First-principles data

When Mg4Cu2Zn (space group R-3m) is calculated with N12, the volume is 17.2 Å³/atom. When a Na(Ba) (q = 0) center (site 1 of 2) in NaBa3Ru2O9 (space group P-3m1) (30-atom supercell) is calculated with GGA-PBEsol, the density of states within about 0.4 eV of the Fermi level is 0.575 states/eV per atom.